Computed values

According to GGA-PBEsol, CuMgO2 (Cmme, No. 67) (+1.5% uniaxial deformation along [010]) (remark: without LO-TO splitting) has a top optical phonon of 518 cm-1.
According to SevenNet-0+D3(BJ) (machine-learned potential), In3Al2P2Sb3 (R3m) (remark: without LO-TO splitting) has a top optical phonon of 416 cm-1.
At the r²SCAN level, CSi5 (P-6m2, No. 187) (-3% uniaxial deformation along [1-100]) (remark: without LO-TO splitting) shows a top optical phonon of 736 cm-1.
According to r²SCAN, SrTa2S5O (Cm) (+2% uniaxial strain along [001]) (remark: without LO-TO splitting) has a top optical phonon of 554 cm-1.
At the GGA-PBEsol level, P3Sc4Se (Pm-3m, No. 221) (remark: without LO-TO splitting) shows a top optical phonon of 322 cm-1.
According to r²SCAN, B2BaGeO6 (R-3, No. 148) (+1.5% uniaxial deformation along [0001]) (remark: without LO-TO splitting) has a top optical phonon of 1239 cm-1.
According to GGA-PBEsol, AlGaIn2Sb4 (Pmm2, No. 25) (remark: without LO-TO splitting) has a top optical phonon of 309 cm-1.
According to r²SCAN, AgSi3Sr (I4mm, No. 107) (remark: without LO-TO splitting) has a top optical phonon of 356 cm-1.